Calculated properties

We ran PBEsol on W randomly substituted for Al in copper dialuminide (space group I4/mcm, no. 140) (Al-site fraction 4%, overall site fraction 2.9/100) and found that its typical spacing from one tungsten atom to the closest other tungsten atom is 4.98 Å, its typical distance d(W–Cu) to the closest Cu atom is 2.67 Å, its typical distance d(W–Al) to the closest Al atom is 2.58 Å, its typical spacing from one copper atom to the closest other copper atom is 2.38 Å, its typical distance d(Cu–Al) to the closest Al atom is 2.52 Å and its typical spacing from one aluminum atom to the closest other aluminum atom is 2.70 Å.